First-principles data

SrRhSi₂ (Cmcm)
functional: r²SCAN
unscreened plasma energy of free electrons: 4.48 eV
least unscreened plasma energy over polarisations: 3.26 eV
lowest plasmon: 14.91 eV
plasmonic quality −ε1/ε2 at 633 nm: 0.36
sunlight absorbed by an opaque piece: 47 %
daylight through a 10 nm film: 48 %

Ti₄C₃S (P6₃/mmc)
functional: r²SCAN
unscreened plasma energy of free electrons: 2.08 eV
lowest plasmon: 12.23 eV
sunlight absorbed by an opaque piece: 48 %
daylight through a 10 nm film: 34 %
width of hyperbolic range: 0.00 eV
mean interband ε2 from 800 to 2500 nm: 38

BaRu2Ga2B (P4/mmm)
functional: r²SCAN
unscreened plasma energy of free electrons: 3.71 eV
least unscreened plasma energy over polarisations: 3.64 eV
lowest plasmon: 12.88 eV
sunlight absorbed by an opaque piece: 56 %
daylight through a 10 nm film: 36 %
width of hyperbolic range: 0.00 eV

Ni4Pt5 (I4/mmm)
functional: r²SCAN
unscreened plasma energy of free electrons: 5.91 eV
least unscreened plasma energy over polarisations: 5.70 eV
plasmonic quality −ε1/ε2 at 633 nm: 0.70
sunlight absorbed by an opaque piece: 26 %
daylight through a 10 nm film: 18 %
width of hyperbolic range: 0.00 eV